Q: What does r2SCAN give for PtCo2CuRuAl5 [Cm] (under uniaxial strain of +3% in the [010] direction, other dimensions fixed)?
A: The density of states within about 0.2 eV of the Fermi level is 0.595 states/eV per atom, the energy relative to the unstrained cell is 10.27 meV/atom and the uniaxial stress, positive in tension is 7.751 GPa.